First-principles data

When an unsupported (010) nanosheet comprising 6 cationic layers of orthorhombic Pca21-ZrO₂ (polar axis along [001], (2×1) surface cell, no adsorbates) is calculated with HSE06 on r2SCAN+rVV10 geometries (remark: not checked against measurements; the k-mesh can miss a band edge), the average ionization potential of the two surfaces is 8.76 eV, the χ (mean of both faces) is 3.61 eV and the calculated energy band gap (counting any surface states) is 5.15 eV.